Calculated properties

WTa in Fd3̄m, no. 227; r²SCAN; calculated density 18.07 g/cm³; mean NN distance 2.792 angstrom; lattice constant a 6.448 angstrom; mean Ta-site bond distance (CN = 8) 2.792 angstrom
TiTaSi₂ in Pmc2₁, no. 26; r²SCAN; calculated density 7.943 g/cm³; mean NN distance 2.480 angstrom; lattice constant a 3.698 angstrom; lattice parameter b 4.989 angstrom; lattice parameter c 6.459 angstrom; mean Ta-site bond distance (CN = 7) 2.630 angstrom
AgCuCdSnSe₃S in P1, no. 1; r²SCAN; calculated density 5.510 g/cm³; mean NN distance 2.429 angstrom; lattice constant a 5.785 angstrom; lattice parameter b 5.795 angstrom; lattice parameter c 7.276 angstrom; average distance between Se and its 4 nearest neighbours 2.580 angstrom
YSc2Rh3Ni6 in C2/m; r²SCAN; calculated density 8.395 g/cm³; mean NN distance 2.619 angstrom; lattice constant a 9.419 angstrom; lattice parameter b 5.349 angstrom; lattice parameter c 6.596 angstrom; lattice parameter β (conventional cell) 91.36 degrees
Ta₂VMnCo₂ in C2/m, no. 12; r²SCAN (remark: doubtful); calculated density 12.09 g/cm³; mean NN distance 2.528 angstrom; lattice constant a 8.262 angstrom; lattice parameter b 4.942 angstrom; lattice parameter c 4.766 angstrom; lattice parameter β (conventional cell) 124.3 degrees
LaLuCu₂O₂Se₂ in P4mm, no. 99; r²SCAN; calculated density 7.721 g/cm³; mean NN distance 2.370 angstrom; lattice constant a 3.933 angstrom; lattice parameter c 8.773 angstrom; mean Se-site bond distance (CN = 4) 2.500 angstrom
Sn₃Ge₂C in I4̄m2, no. 119; r²SCAN; calculated density 5.906 g/cm³; mean NN distance 2.463 angstrom; lattice constant a 4.071 angstrom; lattice parameter c 17.42 angstrom; mean C-site bond distance (CN = 4) 2.336 angstrom
CsN3 in R-3m; HSE; calculated density 2.577 g/cm³; mean NN distance 1.688 angstrom; lattice constant a 4.794 angstrom; lattice parameter c 16.99 angstrom; mean Cs-site bond distance (CN = 6) 3.226 angstrom [observed: CsN3 (I4/mcm): density = 3.5 g/cm³ (approximate)]
Cs₂NaGaI₄ in P2/m, no. 10; r²SCAN; calculated density 3.931 g/cm³; mean NN distance 3.465 angstrom; lattice constant a 8.663 angstrom; lattice parameter b 4.982 angstrom; lattice parameter c 8.946 angstrom; lattice parameter β (conventional cell) 108.6 degrees
BaLaCd₂Zn₂ in P3̄m1, no. 164; r²SCAN; calculated density 6.226 g/cm³; mean NN distance 3.049 angstrom; lattice constant a 4.911 angstrom; lattice parameter c 8.067 angstrom; mean Cd-site bond distance (CN = 3) 2.837 angstrom
Sc4SiO8 in C2/m; r²SCAN; calculated density 3.791 g/cm³; mean NN distance 1.913 angstrom; lattice constant a 12.65 angstrom; lattice parameter b 3.069 angstrom; lattice parameter c 9.441 angstrom; lattice parameter β (conventional cell) 126.6 degrees
LiAuCl₂ in I4̄2d, no. 122; r²SCAN; calculated density 4.954 g/cm³; mean NN distance 2.413 angstrom; lattice constant a 5.741 angstrom; lattice parameter c 11.18 angstrom; mean Au-site bond distance (CN = 4) 2.583 angstrom